Within r2SCAN meta-GGA, CaYPd₆B (F4̄3m, #216) is found to have a magnetization M of 0.00 μB/atom.
MgNiGe (P4/nmm, #129) was studied in GGA-PBEsol, where its magnetization M equals 0.00 μB/atom.
Cu4Re6Te3S8 (R-3c) was studied in r2SCAN meta-GGA, where its magnetization M equals 0.00 μB/atom.
Within r2SCAN meta-GGA, CeHf₃Zr₄O₁₆ (I4̄m2, #119) is found to have a magnetization M of 0.00 μB/atom.